Calculated properties

GGA-PBEsol predicts that the band of the symmetric C-H stretch of CH3 bonded to Si (3 modes per cell) at the reacting site after the step SiMe3(NMe2) → SiMe3* + NMe2* on bare Si(100), with buckled dimers (p(2×2)) (1.2 nm² cell) (remark: the product may have lower forms) has a mean internuclear distance r of the bonds taking part in the stretch of 1.105 Å.
rev-vdW-DF2 predicts that the band of the Si-O stretch of OH bonded to Si (mixed with the bend of OH bonded to Si; motion of the slab's own bonds; one mode per cell) on amorphous SiO2 with 2.1 OSiMe3 and 2.1 OH per nm² (1.5 nm² cell) (remark: one small patch, and a learned potential made the glass) has a mean internuclear distance r of the bonds taking part in the stretch of 1.636 Å.